DFT results

crystal  space group  system  functional  remark  result
Nd2BC  C2/m  neutral Nd vacancy, site 4i at 0.06 0 0.36, Nd-rich  r2SCAN+rVV10  -  formation energy 3.21 eV
tetragonal Ba₂Zn  #139  (101) surface, top layer half a plane of Zn, then Ba  r2SCAN+rVV10  -  workfunction 2.75 eV
orthorhombic Mg₂GaPN₄  #31  (110) surface, top layer Ga, then N  r²SCAN  -  offset of the empty surface band minimum below the bulk CBM 0.47 eV; isotropic surface stress f (tensile positive) 0.2 N/m
MgHgZn2S4  I-42m  (001) surface, ending in half a plane of Zn over 2 S  r²SCAN  -  shift of the outer Zn atoms toward the vacuum, relative to the slab midplane -1.07 Å
orthorhombic KNaS  #62  Mn(Na) center  r2SCAN with HSE06 band edges  further charges may be stable  ε(0/1+) − Ev 3.58 eV; Ec − ε(0/1+) 0.04 eV
monoclinic Al₄TiO₈  #12  (001) surface, top layer O, then Al  r²SCAN  -  filled surface-state level above Ev 1.82 eV; isotropic surface stress f (tensile positive) 1.7 N/m
hexagonal LaHPo  #187  Cuᵢ center  r2SCAN with HSE06 band edges  -  E_ZPL (electron capture, initial charge +2) 2.05 eV; relaxation energy for electron capture in charge state +2 0.23 eV; mean energy of the phonons coupled to electron capture by a center of charge +2 96 meV; classical nonradiative multiphonon (NMP) barrier for electron capture in charge state +2 3.63 eV; emission maximum assuming radiative electron capture by a center of charge +2 1.82 eV; PL band width W(300 K) for electron capture by the +2 state 0.36 eV
tetragonal Sr₄As₂O  #139  (101) surface, top layer half a plane of SrO, then Sr  r2SCAN+rVV10  -  offset of the empty surface band minimum below the bulk CBM 0.38 eV; isotropic surface stress f (tensile positive) 0.3 N/m
triclinic Hf₇ZrO₁₆  #1  Oᵢ center, defect formation energy minimized over growth conditions  r2SCAN with HSE06 band edges  further charges may be stable  defect formation energy ΔHD,q (q = +1, EF = EV) 1.93 eV; defect formation energy ΔHD,q (q = 0, EF = EV) 2.75 eV; defect formation energy ΔHD,q (q = -1, EF = EV) 5.32 eV; defect formation energy ΔHD,q (q = -2, EF = EV) 7.11 eV
spinel MgRh2O4  Fd-3m  (111) surface, ending in half a plane of Rh over Mg  r²SCAN  -  isotropic surface stress f (tensile positive) -0.6 N/m
monoclinic Sc₅Rh  #12  (001) surface, top layer Sc, then Sc and Rh  r²SCAN  -  workfunction 3.28 eV
chalcopyrite silver indium ditelluride  -  (001) surface, top layer half a plane of Te, then AgIn, from the bulk band edges  r2SCAN+rVV10  -  VBM depth below vacuum 4.65 eV
tetrabasic lead sulfate (Pb₅O₄(SO₄))  -  F(O) center, Wyckoff 4e, x = 0.14, y = 0.67, z = 0.21  r2SCAN with HSE06 band edges  -  number of singly occupied orbitals in the +1 charge state 0.00; number of singly occupied orbitals in the 0 charge state 1; number of singly occupied orbitals in the -1 charge state 0.00
stannite Cu₂HgGeS₄  #121  vacancy-mediated Cu self-diffusion, ion charge: 1, path: the easiest that leads in all three directions  r2SCAN on a learned potential's paths  -  activation energy for migration in all three dimensions 1.13 eV
diopside (CaMgSi2O6)  C2/c  (110) surface, ending in O over Mg  r²SCAN  -  γ_surf 1.07 J m⁻²
monoclinic AgMg₃Cl₈  #12  -  r2SCAN+rVV10  -  closest Mg–Cl contact distance 2.45 Å; closest Ag–Cl contact distance 2.49 Å